First-principles data

r2SCAN meta-GGA predicts that Na2AlGaS4 (I-42m, No. 121) has a CBM effective mass of 0.28 mₑ.

r2SCAN meta-GGA gives Pb2Sn2Te2SSe (Cm) a CBM effective mass of 0.16 mₑ.

r2SCAN meta-GGA predicts that SrCa3Pb2Sn2O12 (P1, No. 1) has a CBM effective mass of 0.48 mₑ.

DFT (PBEsol) gives Cs2PuBr3Cl3 (P1, No. 1) (remark: doubtful: the gap is so narrow that the bands may be inverted) a CBM effective mass of 2.80 mₑ.

DFT (PBEsol) predicts that Ra2YBiO6 (C2/m) (remark: doubtful) has a CBM effective mass of 0.37 mₑ.

DFT (PBEsol) predicts that Na2AcLuS4 (P2/m, No. 10) (remark: doubtful) has a CBM effective mass of 0.52 mₑ.

DFT (PBEsol) predicts that InGaAl4P2As4 (Cm) (remark: doubtful) has a CBM effective mass of 0.32 mₑ.

HISS gives Sr3VPO8 (R3m, No. 160) a CBM effective mass of 4.60 mₑ.